Simulation summary

Q: What does DFT (r2SCAN) give for Ta4Nb2Si3C3 (space group C2/c, monoclinic)?
A: The plasma frequency is 4.27 eV, the root mean square (RMS) electron velocity on the Fermi surface is 5.75 ×10⁵ m/s, the resistivity–mean free path product (ρλ) is 16.5 ×10⁻¹⁶ Ω m², the minimum plasma frequency is 3.89 eV, the plasma frequency along the direction where it is highest is 4.92 eV and the ρλ product along the best axis is 12.8 ×10⁻¹⁶ Ω m².